HSE06 with spin-orbit coupling run on PbCs2GeBr6 [P4mm] finished: share of the conduction edge's spins on one axis in HSE06 = 51 %, spin splitting at the conduction edge in HSE06 = 0.000 meV, band gap with spin-orbit coupling in HSE06 = 0.84 eV, share of the valence edge's spins on one axis in HSE06 = 50 %, spin splitting at the valence edge in HSE06 = 0.000 meV, Rashba coefficient of the conduction edge in HSE06 = 0.20 eV Å
PBEsol run on AlLi2Sb [F-43m], wavelength: 250, thickness: 10 finished: least plasma energy over polarisations = 4.86 eV, reflectance at 250 nm = 70 %, plasmonic quality −ε1/ε2 at 250 nm = 1.66, lightness L* = 88, redness a* = 1, yellowness b* = 13
r2SCAN run on Sr3Cu2CN4 [C2] finished: volume = 16.2 Å³ per atom
r²SCAN+D4 run on HgCuSBr [Pmc21] finished: density-of-states mass of the electrons = 0.29 mₑ, electrons' least distance to the next band, among the states near their edge = 0.66 eV, electron mass in the lightest direction = 0.23 mₑ, electron mass in the heaviest direction = 0.43 mₑ, electrons' distance to the next band at their edge = 0.77 eV, density-of-states mass of the holes = 3.49 mₑ
r²SCAN+rVV10 run on MgMnCl6 [R3] finished: density-of-states mass of the electrons = 8.18 mₑ, electron mass in the lightest direction = 4.33 mₑ, electron mass in the heaviest direction = 6.22 mₑ, electrons' distance to the next band at their edge = 0.20 eV, density-of-states mass of the holes = 9.05 mₑ, hole mass in the lightest direction = 2.68 mₑ
optB86b-vdW run on SrB2H6 [R3m] finished: formation energy = -0.39 eV per atom
r²SCAN+rVV10 run on GaAcO [R-3m] finished: width of the hyperbolic range of photon energy = 0.14 eV, chroma C* = 6, lightness L* = 64, redness a* = -4, yellowness b* = -5, least plasma energy over polarisations = 0.44 eV
r²SCAN+rVV10 run on LiY3Ir2I2 [R-3m] finished: net magnetic moment = 0.00 μB per atom